{"compound": "gas-phase ion-pair formation e⁻ + RhCp(vtms) → RhCp⁻ + SiMe3(vinyl)⁺ + e⁻", "system": "vtms: vinyltrimethylsilane", "method": "r2SCAN-D4//ωB97X-D3(BJ)", "remark": "not checked against measurements", "thermochemical threshold energy at 0 K [eV]": 10.52}
{"compound": "electron attachment to an isolated PCl2(NiPr2) molecule with dissociation into neutral PCl2 and the NiPr2⁻ anion", "method": "ωB97M-V//ωB97X-D3(BJ)", "remark": "not checked against measurements", "thermochemical threshold energy at 0 K [eV]": 2.40}
{"compound": "gas-phase dissociative ionization e⁻ + Si(NMe2) → Si + NMe2⁺ (rearranged) + 2 e⁻", "method": "r2SCAN-D4//ωB97X-D3(BJ)", "remark": "not checked against measurements", "thermochemical threshold energy at 0 K [eV]": 9.79}
{"compound": "gas-phase ion-pair formation e⁻ + Co(NH2)(cod) → Co(cod)⁺ + NH2⁻ + e⁻", "system": "cod: 1,5-cyclooctadiene", "method": "r2SCAN-D4//ωB97X-D3(BJ)", "remark": "not checked against measurements", "thermochemical threshold energy at 0 K [eV]": 8.16}
{"compound": "gas-phase dissociative ionization e⁻ + BH(iPr)2 → BH(iPr)⁺ (rearranged) + iPr + 2 e⁻", "method": "PBE0-D3(BJ)//ωB97X-D3(BJ)", "remark": "not checked against measurements", "thermochemical threshold energy at 0 K [eV]": 10.59}
{"compound": "the gas-phase dissociative electron attachment e⁻ + BCl2(NiPr2) → BCl2 + NiPr2⁻", "method": "r2SCAN-D4//ωB97X-D3(BJ)", "remark": "not checked against measurements", "thermochemical threshold energy at 0 K [eV]": 4.13}
{"compound": "gas-phase dissociative electron attachment e⁻ + Te(NH2)(NEt2) → Te(NEt2)⁻ + NH2", "method": "CCSD(T)//ωB97X-D3(BJ)", "remark": "not checked against measurements", "thermochemical threshold energy at 0 K [eV]": 0.49}
{"compound": "gas-phase dissociative ionization e⁻ + Co(MeCp)(C4H6) → Co(C4H6) + MeCp⁺ + 2 e⁻", "system": "ligand: butadiene", "method": "r2SCAN-D4//ωB97X-D3(BJ)", "remark": "not checked against measurements; the double hybrid and the other functionals disagree; a ground state's spin is unsure", "thermochemical threshold energy at 0 K [eV]": 12.03}
{"compound": "the gas-phase dissociative electron attachment e⁻ + AlMe3(PH3) → AlMe2(PH3)⁻ (as loosely held pieces) + CH3", "method": "B2GP-PLYP-D3(BJ)//ωB97X-D3(BJ)", "remark": "not checked against measurements", "thermochemical threshold energy at 0 K [eV]": 2.98}
{"compound": "gas-phase dissociative ionization e⁻ + Zr(OMe)4(SMe2) → Zr(OMe)3(SMe2)⁺ + OCH3 + 2 e⁻", "method": "PBE0-D3(BJ)//ωB97X-D3(BJ)", "remark": "not checked against measurements", "thermochemical threshold energy at 0 K [eV]": 8.92}
{"compound": "the gas-phase ion-pair formation e⁻ + Mg(NHMe)(NEtMe) → Mg(NHMe)⁻ + NEtMe⁺ (rearranged) + e⁻", "method": "CCSD(T)//ωB97X-D3(BJ)", "remark": "not checked against measurements", "thermochemical threshold energy at 0 K [eV]": 7.15}
{"compound": "gas-phase ion-pair formation e⁻ + Ru(NMe2)2 → Ru(NMe2)⁻ + NMe2⁺ (rearranged) + e⁻", "method": "r2SCAN-D4//ωB97X-D3(BJ)", "remark": "not checked against measurements", "thermochemical threshold energy at 0 K [eV]": 8.20}